Simulation summary

Calculations on Sb substituting for Ge (site 3 of 6) in SnSiGe2 (Pmm2) (1 in 16) with r²SCAN yield a lattice parameter a of 4.173 angstrom, a lattice parameter b of 8.304 angstrom, a lattice parameter c of 11.72 angstrom, an average bond length at the dopant site (4 nearest neighbors) of 2.760 angstrom and a relative change in mean atomic volume of 2.121 %.